Calculated properties

| Formula | Symmetry | Case | Theory | Result |
|---|---|---|---|---|
| ordered Mg<sub>0.125</sub>Zn<sub>0.875</sub>Se | F-43m | Cr-on-Mg substitution | r²SCAN with HSE06 band edges | double donor level (+2/+1) above E<sub>v</sub> 0.17 eV; double donor level (+2/+1) below E<sub>c</sub> 2.32 eV; donor level (+1/0) above E<sub>v</sub> 0.94 eV; donor level (+1/0) below E<sub>c</sub> 1.55 eV; acceptor level (0/−1) above E<sub>v</sub> 2.18 eV; acceptor level (0/−1) below E<sub>c</sub> 0.31 eV |
| Zn<sub>3</sub>BeO<sub>4</sub> | Pmn2<sub>1</sub> | Cl-on-O substitution, site multiplicity 4, Wyckoff letter b, coordinates 0.22, 0.68, 0.6 | hybrid DFT (HSE06) | donor level (+1/0) above E<sub>v</sub> 3.43 eV; donor level (+1/0) below E<sub>c</sub> 0.06 eV |